Computed values

- amorphous form of Ga₂O₃, Ga atom (bonded to 4 O; 3.40 Å from the defect) at interstitial H (charge -1; as a hydroxyl; nearest metals Ga at 2.4 Å, Ga at 2.5 Å, Ga at 2.5 Å, Ga at 2.6 Å and Ga at 2.9 Å): r2SCAN meta-GGA (remark: such values missed their lab check; a learned potential made the glass; metals trap two of the electrons, and in HSE06 such forms are almost never as stable as charge +1) NQCC C_Q for Ga-71 -19.5 MHz, EFG asymmetry parameter η 0.31
- beta-silicon nitride, V_N–Mg_Si pair, charge -2, spin 1/2, on the N site with 3 Si at a mean 1.73 Å, about Cs symmetry, nucleus: N with 3 Si at 1.72 to 1.78 Å, 1.78 Å from the atom with the most spin, mean of 2 alike: r²SCAN on HSE06 geometries (remark: in a test radical the isotropic part was over 25% off the all-electron value) ¹⁴N isotropic hyperfine coupling constant 20.6 MHz, b(¹⁴N) in A∥ = a + 2b 2.11 MHz
- Si dangling bond back-bonded to two Si and one O near the interface of the HfO₂/SiO₂/Si(001) stack, 0.5 Å into the Si from interface 4, the lower (001) face of Si against SiO2, total charge 0, reaction: Si-H + NH3 → Si-NH2 + H2: RPBE + transition-state theory with a kT/h prefactor (remark: one path at one site in one model; the products have a lower arrangement; not checked against measurements) log10 k_r (s⁻¹, ZPE-corrected, T = 125 °C) 1.6, log10 k_r (s⁻¹, ZPE-corrected, T = 400 °C) 6.4
- OH⁻ loss from Sn(OH)₂⁻ to form Sn(OH) in the gas phase: ωB97M-V//ωB97X-D3(BJ) (remark: not checked against measurements) energy change on dissociation at 0 K 2.89 eV